First-principles data

* Ge3Sb4 in P63/m, no. 176: PBEsol density 5.135 g/cm^3, avg. NN distance rNN 2.705 Å, cell length a 10.99 Å, cell parameter along the c axis 4.361 Å, mean bond length between the Sb site and its 3 nearest neighbours 2.718 Å
* PbSnSe2 in Pmm2, no. 25: PBEsol density 7.315 g/cm^3, avg. NN distance rNN 2.965 Å, cell length a 4.264 Å, b 6.027 Å, cell parameter along the c axis 4.274 Å, mean bond length between the Se site and its 6 nearest neighbours 3.018 Å
* In2SeS in P-6m2: PBE+D3(BJ) density 5.106 g/cm^3, avg. NN distance rNN 2.598 Å, cell length a 3.957 Å, cell parameter along the c axis 16.34 Å, mean bond length between the In site and its 4 nearest neighbours 2.647 Å
* VMoN2 in P-6m2, no. 187: PBEsol density 7.954 g/cm^3, avg. NN distance rNN 2.088 Å, cell length a 2.780 Å, cell parameter along the c axis 10.91 Å, mean bond length between the V site and its 6 nearest neighbours 2.059 Å
* CuPt-ordered GaAlAs2 in R3m: PBE density 4.330 g/cm^3, avg. NN distance rNN 2.483 Å, cell length a 4.060 Å, cell parameter along the c axis 19.87 Å, mean bond length between the As site and its 4 nearest neighbours 2.485 Å
* WPb2 in P6222: PBE density 14.54 g/cm^3, avg. NN distance rNN 2.994 Å, cell length a 5.570 Å, cell parameter along the c axis 7.627 Å, mean bond length between the Pb site and its 10 nearest neighbours 3.136 Å
* ordered Ta0.5Nb0.5C in P-6, no. 174: r2SCAN density 10.11 g/cm^3, avg. NN distance rNN 2.161 Å, cell length a 5.313 Å, cell parameter along the c axis 6.006 Å, mean bond length between the C site and its 5 nearest neighbours 2.195 Å
* Zr2NbN3 in P-3m1, no. 164: PBE density 7.536 g/cm^3, avg. NN distance rNN 2.258 Å, cell length a 3.213 Å, cell parameter along the c axis 7.822 Å, mean bond length between the Zr site and its 6 nearest neighbours 2.281 Å
* LaBiAl2O6 in P42/mcm: r2SCAN density 7.658 g/cm^3, avg. NN distance rNN 2.020 Å, cell length a 5.322 Å, cell parameter along the c axis 7.622 Å
* NbCo in P-6m2, no. 187: PBEsol density 9.078 g/cm^3, avg. NN distance rNN 2.640 Å, cell length a 2.761 Å, cell parameter along the c axis 4.208 Å, mean bond length between the Nb site and its 6 nearest neighbours 2.640 Å
* CaInNH2 in P-6m2: PBE+D3(BJ) density 2.929 g/cm^3, avg. NN distance rNN 2.190 Å, cell length a 3.534 Å, cell parameter along the c axis 8.961 Å, mean bond length between the In site and its 3 nearest neighbours 2.040 Å
* Sn4Ge3C3 in Imm2, no. 44: PBE density 5.786 g/cm^3, avg. NN distance rNN 2.229 Å, cell length a 3.460 Å, b 3.493 Å, cell parameter along the c axis 34.62 Å, mean bond length between the C site and its 4 nearest neighbours 2.151 Å
* TaMo3Te8 in P-6m2, no. 187: rev-vdW-DF2 density 8.010 g/cm^3, avg. NN distance rNN 2.750 Å, cell length a 3.570 Å, cell parameter along the c axis 27.98 Å, mean bond length between the Ta site and its 6 nearest neighbours 2.786 Å
* YGaN2 in P3m1, no. 156: PBEsol density 5.304 g/cm^3, avg. NN distance rNN 2.019 Å, cell length a 3.518 Å, cell parameter along the c axis 5.452 Å, mean bond length between the Y site and its 4 nearest neighbours 2.194 Å
* ScInGa2O6 in R3, no. 146: PBEsol density 6.050 g/cm^3, avg. NN distance rNN 1.970 Å, cell length a 5.221 Å, cell parameter along the c axis 13.79 Å, mean bond length between the Ga site and its 6 nearest neighbours 2.024 Å
* ordered CdSe0.25Te0.75 in P4/mmm, no. 123: r2SCAN density 6.995 g/cm^3, avg. NN distance rNN 2.918 Å, cell length a 4.243 Å, cell parameter along the c axis 12.02 Å, mean bond length between the Cd site and its 6 nearest neighbours 3.002 Å